ScHfP2(110) surface (space group I4_1/amd, tetragonal), 3.7 Å thin film | r2SCAN+SOC (remark: doubtful) | mean density of states in a window of roughly ±0.2 eV centred on EF 0.493 states/eV per atom
Hf4NiGe(100) surface (space group I422, tetragonal), 6.5 Å thin film | r²SCAN | mean density of states in a window of roughly ±0.2 eV centred on EF 0.916 states/eV per atom
ScFe4As2(100) surface (space group P4_2/mnm, tetragonal), 10.4 Å thin film | LDA | mean density of states in a window of roughly ±0.2 eV centred on EF 0.927 states/eV per atom | spin polarization ratio near the Fermi energy 2.02 % | largest local spin magnetic moment μ_spin 2.672 Bohr magnetons
TaPt2(001) surface (space group Pnma, orthorhombic), 8.5 Å thin film | HSE | mean density of states in a window of roughly ±0.2 eV centred on EF 0.307 states/eV per atom
MnPt3Cu (space group Cmcm) | r²SCAN (remark: not the ground state) | mean density of states in a window of roughly ±0.2 eV centred on EF 0.697 states/eV per atom | spin polarization ratio near the Fermi energy 14.85 % | largest local spin magnetic moment μ_spin 4.054 Bohr magnetons
BaPd2Au(11-20) surface (space group R-3m, rhombohedral), 9.2 Å thin film | GGA-PBEsol | mean density of states in a window of roughly ±0.2 eV centred on EF 0.397 states/eV per atom
CrIr(100) surface (space group Pmma, orthorhombic), 8.3 Å thin film | r²SCAN | mean density of states in a window of roughly ±0.2 eV centred on EF 0.907 states/eV per atom
YScAg4(101) surface (space group P4/mmm, tetragonal), 10.0 Å thin film | GGA-PBEsol | mean density of states in a window of roughly ±0.2 eV centred on EF 0.536 states/eV per atom
Fe4PtNi, (110) film, approximately 8 Å thick, indexed in the ordered unit cell, with Ru on the outermost Fe sites | WC | mean density of states in a window of roughly ±0.2 eV centred on EF 1.275 states/eV per atom | spin polarization ratio near the Fermi energy -9.74 % | largest local spin magnetic moment μ_spin 2.456 Bohr magnetons
HfCu2In(110) surface (space group Fm-3m, cubic), 6.7 Å thin film | HSE | mean density of states in a window of roughly ±0.2 eV centred on EF 0.526 states/eV per atom
Mg4RhCu (space group I422), (100) surface, 9.5 Å film | r²SCAN | mean density of states in a window of roughly ±0.2 eV centred on EF 0.388 states/eV per atom
ordered Zr0.5Ti0.5Si0.5Ge0.5 (space group Pm, monoclinic) | r²SCAN | mean density of states in a window of roughly ±0.2 eV centred on EF 0.348 states/eV per atom
ordered BaPd3Ga0.5Al0.5(11-20) surface (space group R-3, rhombohedral), 10.0 Å thin film | GGA-PBEsol | mean density of states in a window of roughly ±0.2 eV centred on EF 0.422 states/eV per atom
Y2HfGa2, (100) film, film thickness ~14 Å, plane indexed on the ordered lattice | HSE03 | mean density of states in a window of roughly ±0.2 eV centred on EF 0.858 states/eV per atom
SrCoNi2(11-20) surface (space group R-3m, rhombohedral), 8.0 Å thin film | mBEEF | mean density of states in a window of roughly ±0.2 eV centred on EF 0.623 states/eV per atom | spin polarization ratio near the Fermi energy -43.15 % | largest local spin magnetic moment μ_spin 1.971 Bohr magnetons
LaAu2ZnAl2 (space group P-3m1, trigonal) | GGA-PBEsol | mean density of states in a window of roughly ±0.2 eV centred on EF 0.529 states/eV per atom | arithmetic mean of the Voigt and Reuss shear moduli 31.03 GPa | E_VRH 84.10 GPa | elastic constant C11 170.3 GPa | elastic constant C12 102.4 GPa | elastic constant C13 58.30 GPa